First-principles data

DFT-r2SCAN gives a nearest-neighbor B_Si–S_C pair in 4H-silicon carbide (most favourable atomic arrangement for each defect charge) (remark: not checked against measurements) an Ω_rel for q = +1 with E_F at the valence-band maximum of 2.6 Å3, a relaxation volume in charge state +1 with the Fermi level at the conduction band minimum of 2.9 Å3, a dE_f/dε_∥ ((001) biaxial strain, tension positive, charge state +1, E_F = E_VBM) of -111 meV/%, a rate of change of the formation energy with uniaxial-stress tensile strain along [100], q = +1, Fermi energy at the valence band edge, lowest value over orientations of -55 meV/% and a maximum strain derivative of the defect formation energy over orientations, uniaxial tension along [100], charge state +1, Fermi level at the VBM of -24 meV/%. DFT-PBEsol predicts that C on O's site next to a vacancy of O in HfSiO4 in I41/amd (in the lowest form on its migration path) (remark: a rival form or path lies close; not checked against measurements) has an Ω_rel for q = -2 with E_F at the valence-band maximum of 4.7 Å3 and a relaxation volume in charge state -2 with the Fermi level at the conduction band minimum of -2.6 Å3. DFT-r2SCAN predicts that Mg_i in calcium fluoride in Fm-3m (lowest-energy structure on the migration pathway) (remark: a rival form or path lies close; an unsure charge correction; not checked against measurements) has an Ω_rel for q = +2 with E_F at the valence-band maximum of 15.9 Å3 and a relaxation volume in charge state +2 with the Fermi level at the conduction band minimum of 37.4 Å3. DFT-HSE06 predicts that a nearest-neighbor F_O–Hf_Al pair in θ-alumina in C2/m (most favourable atomic arrangement for each defect charge) (remark: not checked against measurements) has an Ω_rel for q = -1 with E_F at the valence-band maximum of 15.2 Å3 and a relaxation volume in charge state -1 with the Fermi level at the conduction band minimum of 8.0 Å3. DFT-r2SCAN gives a nearest-neighbor F_O–Ti_Hf pair in HZO in Pc (chemically ordered alloy, most stable configuration at every charge state) (remark: not checked against measurements) an Ω_rel for q = +1 with E_F at the valence-band maximum of -3.6 Å3, a relaxation volume in charge state +1 with the Fermi level at the conduction band minimum of -1.5 Å3, a dE_f/dε_∥ ((001) biaxial strain, tension positive, charge state +1, E_F = E_VBM) of 59 meV/% and a formation energy change per unit tensile strain under [100] uniaxial stress, q = +1, E_F at the valence band maximum of -16 meV/%. DFT-r2SCAN gives a nearest-neighbor Sc_Al–Va_Al pair in wurtzite aluminum nitride (most favourable atomic arrangement for each defect charge) (remark: not checked against measurements) an Ω_rel for q = -3 with E_F at the valence-band maximum of 12.0 Å3, a relaxation volume in charge state -3 with the Fermi level at the conduction band minimum of -8.3 Å3, a dE_f/dε_∥ ((001) biaxial strain, tension positive, charge state -3, E_F = E_VBM) of -756 meV/%, a rate of change of the formation energy with uniaxial-stress tensile strain along [100], q = -3, Fermi energy at the valence band edge, lowest value over orientations of -287 meV/% and a maximum strain derivative of the defect formation energy over orientations, uniaxial tension along [100], charge state -3, Fermi level at the VBM of -261 meV/%. DFT-r2SCAN gives O_i in platinum dialuminide in Fm-3m (one host Pt atom pushed out of its lattice position) (remark: another form has nearly the same energy) an Ω_rel (supercell size: 192 sites) of 5.3 Å3, a shortest defect–Al distance of 1.86 Å and a QTAIM charge of the O defect atom of -1.81 e. DFT-HSE06 gives Sr on Hf's site next to Ti on Hf's site in monoclinic HfO2 in P21/c (in its lowest form at each charge) (remark: not checked against measurements) an Ω_rel for q = -2 with E_F at the valence-band maximum of 11.3 Å3, a relaxation volume in charge state -2 with the Fermi level at the conduction band minimum of 11.2 Å3, a dE_f/dε_∥ ((001) biaxial strain, tension positive, charge state -2, E_F = E_VBM) of -184 meV/% and a formation energy change per unit tensile strain under [100] uniaxial stress, q = -2, E_F at the valence band maximum of -138 meV/%. HSEsol predicts that a nearest-neighbor C_O–Na_i pair in quartz (silica) in P3_221 (most favourable atomic arrangement for each defect charge) (remark: not checked against measurements) has an Ω_rel for q = -1 with E_F at the valence-band maximum of 26.8 Å3, a relaxation volume in charge state -1 with the Fermi level at the conduction band minimum of 10.1 Å3, a dE_f/dε_∥ ((001) biaxial strain, tension positive, charge state -1, E_F = E_VBM) of -96 meV/%, a rate of change of the formation energy with uniaxial-stress tensile strain along [100], q = -1, Fermi energy at the valence band edge, lowest value over orientations of -54 meV/% and a maximum strain derivative of the defect formation energy over orientations, uniaxial tension along [100], charge state -1, Fermi level at the VBM of -24 meV/%. DFT-HSE06 predicts that Al on Si's site next to F on O's site in Si2N2O in Cmc21 (in its lowest form at each charge) (remark: not checked against measurements) has a relaxation volume of the defect with charge 0 of 6.7 Å3, a dE_f/dε for biaxial strain in the (001) plane, tension positive, q = 0 of -78 meV/% and a ∂E_form/∂ε for [100] uniaxial loading with free lateral relaxation, tensile strain positive, charge 0 of -1 meV/%. DFT-HSE06 predicts that Zn on Si's site next to interstitial F in diamond cubic Si in Fd-3m (in its lowest form at each charge) has an Ω_rel for q = -1 with E_F at the valence-band maximum of 15.7 Å3, a relaxation volume in charge state -1 with the Fermi level at the conduction band minimum of 18.6 Å3, a min. slope of formation energy vs. (001) biaxial tensile strain across orientational variants of the defect, q = -1, E_F = VBM of -125 meV/%, a maximum dE_f/dε over defect orientations for biaxial tensile strain in the (001) plane, q = -1, E_F at the VBM of -117 meV/%, a rate of change of the formation energy with uniaxial-stress tensile strain along [110], q = -1, Fermi energy at the valence band edge, lowest value over orientations of -94 meV/% and a maximum strain derivative of the defect formation energy over orientations, uniaxial tension along [110], charge state -1, Fermi level at the VBM of -23 meV/%. DFT-HSE06 predicts that a nearest-neighbor Mg_Ga–Se_As pair in cubic gallium arsenide (most favourable atomic arrangement for each defect charge) has a relaxation volume of the defect with charge 0 of 8.6 Å3, a dE_f/dε for biaxial strain in the (001) plane, tension positive, q = 0 of -45 meV/%, a rate of change of the formation energy with uniaxial-stress tensile strain along [110], q = 0, lowest value over orientations of -25 meV/% and a strain derivative of the defect formation energy for uniaxial stress along [110] (tensile strain positive), charge state 0, maximum over defect orientations of -19 meV/%. DFT-r2SCAN predicts that a nearest-neighbor Li_Be–Va_O pair in wurtzite beryllium oxide in P6_3mc (most favourable atomic arrangement for each defect charge) (remark: not checked against measurements) has an Ω_rel for q = -1 with E_F at the valence-band maximum of 2.3 Å3, a relaxation volume in charge state -1 with the Fermi level at the conduction band minimum of -5.6 Å3, a dE_f/dε_∥ ((001) biaxial strain, tension positive, charge state -1, E_F = E_VBM) of -127 meV/%, a rate of change of the formation energy with uniaxial-stress tensile strain along [100], q = -1, Fermi energy at the valence band edge, lowest value over orientations of -52 meV/% and a maximum strain derivative of the defect formation energy over orientations, uniaxial tension along [100], charge state -1, Fermi level at the VBM of -39 meV/%. DD-r²SCAN predicts that a nearest-neighbor Mg_Ga–Sn_Ga pair in wurtzite gallium nitride (most favourable atomic arrangement for each defect charge) (remark: not checked against measurements) has a relaxation volume of the defect with charge 0 of 8.9 Å3, a dE_f/dε for biaxial strain in the (001) plane, tension positive, q = 0 of -204 meV/% and a ∂E_form/∂ε for [100] uniaxial loading with free lateral relaxation, tensile strain positive, charge 0 of -69 meV/%. DFT-PBEsol gives Fe_i in cubic yttrium oxide (lowest-energy structure on the migration pathway) (remark: a rival form or path lies close; not checked against measurements) a relaxation volume of the defect with charge 0 of 5.4 Å3. DFT-HSE06 predicts that a nearest-neighbor Al_Zn–H_i pair in zinc-blende ZnS in F-43m (most favourable atomic arrangement for each defect charge) (remark: the pair may not be bound; not checked against measurements) has an Ω_rel for q = +2 with E_F at the valence-band maximum of 18.7 Å3, a relaxation volume in charge state +2 with the Fermi level at the conduction band minimum of 39.0 Å3, a min. slope of formation energy vs. (001) biaxial tensile strain across orientational variants of the defect, q = +2, E_F = VBM of -85 meV/%, a maximum dE_f/dε over defect orientations for biaxial tensile strain in the (001) plane, q = +2, E_F at the VBM of -66 meV/%, a rate of change of the formation energy with uniaxial-stress tensile strain along [110], q = +2, Fermi energy at the valence band edge, lowest value over orientations of -59 meV/% and a maximum strain derivative of the defect formation energy over orientations, uniaxial tension along [110], charge state +2, Fermi level at the VBM of -27 meV/%. DFT-HSE06 gives a nearest-neighbor Va_Ga–H_i pair in gallium antimonide-I (most favourable atomic arrangement for each defect charge) (remark: not checked against measurements) an Ω_rel for q = -2 with E_F at the valence-band maximum of -12.1 Å3, a relaxation volume in charge state -2 with the Fermi level at the conduction band minimum of -61.0 Å3, a dE_f/dε_∥ ((001) biaxial strain, tension positive, charge state -2, E_F = E_VBM) of 47 meV/%, a rate of change of the formation energy with uniaxial-stress tensile strain along [110], q = -2, Fermi energy at the valence band edge, lowest value over orientations of 19 meV/% and a maximum strain derivative of the defect formation energy over orientations, uniaxial tension along [110], charge state -2, Fermi level at the VBM of 27 meV/%. DFT-r2SCAN predicts that Br migration by the interstitial mechanism in TiSi in Pnma (at rest Br takes a site of Si and pushes that atom out, at the highest saddle for diffusion along [010], Br next to 2 Si and 4 Ti, host Ti displaced off the lattice sites) (remark: rough, from a coarse k-mesh) has a defect relaxation volume of 30.8 Å3. DD-r²SCAN predicts that a nearest-neighbor La_Zr–Ta_Zr pair in monoclinic zirconia (most favourable atomic arrangement for each defect charge) (remark: not checked against measurements) has an Ω_rel for q = -1 with E_F at the valence-band maximum of 11.3 Å3 and a relaxation volume in charge state -1 with the Fermi level at the conduction band minimum of 11.0 Å3. DD-r²SCAN predicts that Re_Ga in CuAu-I ordered InGaAs2 (chemically ordered alloy, most stable configuration at every charge state) (remark: not checked against measurements) has an Ω_rel for q = +1 with E_F at the valence-band maximum of 0.8 Å3, a relaxation volume in charge state +1 with the Fermi level at the conduction band minimum of 16.8 Å3, a dE_f/dε_∥ ((001) biaxial strain, tension positive, charge state +1, E_F = E_VBM) of -34 meV/% and a strain derivative of the defect formation energy, dE_f/dε, for uniaxial tensile stress along [100] (tetragonal cell axes), q = +1, E_F at the VBM of -17 meV/%. DFT-r2SCAN predicts that a nearest-neighbor Zn_In–Va_In pair in bixbyite indium oxide in Ia-3 (most favourable atomic arrangement for each defect charge) (remark: not checked against measurements) has an Ω_rel for q = -1 with E_F at the valence-band maximum of -2.6 Å3 and a relaxation volume in charge state -1 with the Fermi level at the conduction band minimum of -8.0 Å3. DFT-r2SCAN predicts that He_i in zinc-blende boron arsenide (lowest-energy structure on the migration pathway) (remark: not checked against measurements) has a relaxation volume of the defect with charge 0 of 4.9 Å3. DFT-r2SCAN gives Ge_Zn in zinc-blende ZnSe in F-43m (most favourable atomic arrangement for each defect charge) (remark: not checked against measurements) an Ω_rel for q = +2 with E_F at the valence-band maximum of 12.4 Å3, a relaxation volume in charge state +2 with the Fermi level at the conduction band minimum of 33.4 Å3, a dE_f/dε_∥ ((001) biaxial strain, tension positive, charge state +2, E_F = E_VBM) of -42 meV/% and a formation energy change per unit tensile strain under [110] uniaxial stress, q = +2, E_F at the valence band maximum of -21 meV/%. DFT-HSE06 predicts that Mn on Al's site in zinc-blende AlAs in F-43m (in its lowest form at each charge) (remark: not checked against measurements) has an Ω_rel for q = -1 with E_F at the valence-band maximum of 5.8 Å3, a relaxation volume in charge state -1 with the Fermi level at the conduction band minimum of 9.2 Å3, a dE_f/dε_∥ ((001) biaxial strain, tension positive, charge state -1, E_F = E_VBM) of -29 meV/% and a formation energy change per unit tensile strain under [110] uniaxial stress, q = -1, E_F at the valence band maximum of -14 meV/%.